Calculated properties

compound  space group  system  method  result
LiBa4Ta3O12  Im-3m  -  LDA  calculated max. energy gap near E$_{F}$ 2.821 eV; calculated energy gap between occupied and unoccupied states 2.821 eV
γ-vanadium dihydride  Fm-3m, cubic  W$_{\mathrm{V}}$, 1 in 16  HSE06  density of states N(E) averaged over approximately E$_{F}$ ± 0.4 eV 0.400 states/eV per atom